{"formula": "Ca2Pt2Cd", "sg": "Immm, no. 71", "xc": "RPBE", "remark": "not checked against measurements", "(ħω_p,a)² [eV²]": 29.2, "(ħω_p,b)² [eV²]": 26.0, "c-axis Drude plasma energy squared [eV²]": 16.9}
{"formula": "WPt2", "sg": "Immm", "xc": "PBEsol", "remark": "not checked against measurements", "(ħω_p,a)² [eV²]": 68.2, "(ħω_p,b)² [eV²]": 25.8, "c-axis Drude plasma energy squared [eV²]": 16.1}
{"formula": "molybdenum monoboride", "sg": "I4_1/amd, no. 141", "xc": "RPBE", "remark": "not checked against measurements", "(ħω_p,a)² [eV²]": 31.9, "c-axis Drude plasma energy squared [eV²]": 21.2}
{"formula": "YCoGe2", "sg": "Cmcm, no. 63", "xc": "RPBE", "remark": "not checked against measurements", "(ħω_p,a)² [eV²]": 22.0, "(ħω_p,b)² [eV²]": 7.23, "c-axis Drude plasma energy squared [eV²]": 29.1}